When an O vacancy (charge 0; 3.2 Å into the amorphous HfO2 from the interface; nearest its centre are Hf at 2.1 Å, Hf at 2.1 Å and Hf at 2.3 Å) in a stack of HfO2 on Si(001) is calculated with PBEsol on HSE06 geometries (remark: atoms' shifts narrowly missed their lab check; one small model of the interface), the defect-induced O 1s BE shift in the initial-state approximation (one atom, 3.8 Å from the defect center) is -0.09 eV and the defect-induced O 1s BE shift in the initial-state approximation (one atom, 4.0 Å from the defect center) is 0.17 eV. When interstitial O (charge 0; 4.1 Å into the amorphous Al2O3 from the interface; nearest its centre are O at 0.0 Å, O at 1.4 Å and Al at 1.8 Å) in a stack of Hf0.5Zr0.5O2 (orthorhombic, (100) orientation) on Al2O3 (amorphous) is calculated with PBEsol on HSE06 geometries (remark: atoms' shifts narrowly missed their lab check; one small model of the interface; the alloy is an ordered stand-in; a lower structure may be missing), the initial-state O 1s BE shift due to the defect for the atom with the lower of 2 distinct values 3.1 Å from its center is -0.05 eV, the initial-state O 1s core-level shift (CLS) in binding energy due to the defect for a single atom at 3.1 Å from its centre (higher in value of 2 inequivalent sites there) is 0.30 eV, the defect-induced Al 2p BE shift in the initial-state approximation (one atom, 3.1 Å from the defect center) is 0.17 eV and the defect-induced Al 2p BE shift in the initial-state approximation (one atom, 3.2 Å from the defect center) is 0.11 eV.